At the r²SCAN level, ordered Sr0.5Ca1.5Si (space group I-42d, #122) shows a net moment of 0.0 μB per atom.

At the GGA-PBE level, LaCo2Ni2B4 (space group P42, #77) shows a net moment of 0.0 μB per atom.

According to GGA-PBE, KHgAs (space group P63/mmc, #194) has a net moment of 0.0 μB per atom.

At the r²SCAN+U level, MnTiWO6 (space group P42nm, #102) shows a net moment of 0.0 μB per atom.